Computed values

Task: estimate the PBE result for α-quartz silica (under biaxial strain of +0.75% in the (0001) plane) (remark: doubtful).
Answer: reciprocal of the direction-averaged inverse hole effective mass 3.495 mₑ

Q: What does PBEsol give for Al5InP6 (space group P3m1, No. 156)?
A: The reciprocal of the direction-averaged inverse hole effective mass is 0.378 mₑ, the Hill shear modulus is 43.02 GPa, the modulus of elasticity (Hill average) is 110.1 GPa, the c11 is 148.7 GPa and the c12 is 54.57 GPa.

Task: estimate the PBE result for SnPbSTe (space group Pmm2, No. 25) (biaxially strained by +3% in the (001) plane, cell otherwise fixed) (remark: doubtful: the gap is so narrow that the bands may be inverted).
Answer: reciprocal of the direction-averaged inverse hole effective mass 0.125 mₑ

Task: estimate the PBEsol result for Zr2PbBaO6 (space group Cm, No. 8) (remark: doubtful).
Answer: reciprocal of the direction-averaged inverse hole effective mass 1.634 mₑ

Task: estimate the PBE result for ordered Ge1.5Si1.5N4 (space group C2, No. 5) (constrained to the Zr3Si3N8 lattice) (remark: doubtful).
Answer: reciprocal of the direction-averaged inverse hole effective mass 1.448 mₑ

Task: estimate the r2SCAN result for ordered Mg0.5Cd0.5SnO3 (space group Cm, No. 8) (uniaxially strained by -1% along [100]) (remark: doubtful).
Answer: reciprocal of the direction-averaged inverse hole effective mass 4.580 mₑ

Task: estimate the PW91 result for CoScLiH5 (space group P4/nmm, No. 129) (remark: doubtful: the gap is so narrow that the bands may be inverted).
Answer: reciprocal of the direction-averaged inverse hole effective mass 0.525 mₑ

Q: What does PBE+D3(BJ) give for ordered AlSe0.5S0.5 (space group P3m1, No. 156) (under biaxial strain of +4.5% in the (0001) plane)?
A: The reciprocal of the direction-averaged inverse hole effective mass is 0.457 mₑ, the strain energy per atom is 32.43 meV/atom and the direction-averaged in-plane stress σ_ip (positive for tension) is 4.716 GPa.

Task: estimate the r2SCAN result for ordered ZnS0.6Se0.4 (space group I-4m2, No. 119).
Answer: reciprocal of the direction-averaged inverse hole effective mass 0.389 mₑ

Q: What does TPSS give for ordered Ga0.5Al0.5Sb0.25P0.25As0.5 (space group Aem2, No. 39)?
A: The reciprocal of the direction-averaged inverse hole effective mass is 0.189 mₑ.

Q: What does PBEsol give for ordered Al0.5Ga1.5O3 (space group R3, No. 146) (under biaxial strain of -1.6% in the (10-10) plane) (remark: doubtful)?
A: The reciprocal of the direction-averaged inverse hole effective mass is 1.500 mₑ.

Task: estimate the PBEsol result for MoLaCsO5 (space group P4/nmm, No. 129) (at 6 gigapascals) (remark: doubtful).
Answer: reciprocal of the direction-averaged inverse hole effective mass 2.634 mₑ

Q: What does r2SCAN give for ordered Na0.25Rb0.75H (space group Fmm2, No. 42) (remark: doubtful)?
A: The reciprocal of the direction-averaged inverse hole effective mass is 1.903 mₑ.

Task: estimate the r2SCAN result for K4SbTaO6 (space group P3, No. 143) (remark: doubtful).
Answer: reciprocal of the direction-averaged inverse hole effective mass 5.785 mₑ

Task: estimate the PBEsol result for CdCu2SiSe4 (space group I-4, No. 82) (under biaxial strain of +1.2% in the (001) plane).
Answer: reciprocal of the direction-averaged inverse hole effective mass 0.163 mₑ, strain energy per atom 1.236 meV/atom and direction-averaged in-plane stress σ_ip (positive for tension) 0.778 GPa

Q: What does PBE+D3(BJ) give for W4Se5Te3 (space group P3m1) (-2.4% biaxial strain in the (0001) plane)?
A: The reciprocal of the direction-averaged inverse hole effective mass is 1.741 mₑ, the strain energy per atom is 16.83 meV/atom and the direction-averaged in-plane stress σ_ip (positive for tension) is -5.423 GPa.

Q: What does PW91 give for ordered Hf0.5Ti0.5O2 (space group Cm, No. 8) (remark: doubtful)?
A: The reciprocal of the direction-averaged inverse hole effective mass is 7.418 mₑ.

Q: What does PBE give for Sc2BN3 (space group Immm) (remark: doubtful: the gap is so narrow that the bands may be inverted)?
A: The reciprocal of the direction-averaged inverse hole effective mass is 0.355 mₑ.

Q: What does PBEsol give for ZnPb3Se4 (space group P3m1, No. 156)?
A: The reciprocal of the direction-averaged inverse hole effective mass is 0.497 mₑ.

Q: What does PBE give for KNiO2 (space group I-42d)?
A: The reciprocal of the direction-averaged inverse hole effective mass is 3.246 mₑ and the maximum site-projected spin moment is 1.292 μ_B.

Task: estimate the rSCAN result for Pb2ZrHfSe6 (space group Cm).
Answer: reciprocal of the direction-averaged inverse hole effective mass 0.466 mₑ

Task: estimate the PBE result for ordered Ba0.5Sr0.5Hf0.5Ti0.5O3 (space group P4/nmm, No. 129) (biaxially strained by -2.25% in the (001) plane, cell otherwise fixed) (remark: doubtful).
Answer: reciprocal of the direction-averaged inverse hole effective mass 1.419 mₑ

Q: What does optB88-vdW give for ZnSn3O4 (space group P4mm)?
A: The reciprocal of the direction-averaged inverse hole effective mass is 0.964 mₑ.

Task: estimate the GFN1-xTB (tight binding) result for GeSi2N4 (space group Pm, No. 6) (uniaxially strained by +1.5% along [100]).
Answer: reciprocal of the direction-averaged inverse hole effective mass 2.049 mₑ, strain energy per atom 1.577 meV/atom and uniaxial tensile stress (negative in compression) 2.894 GPa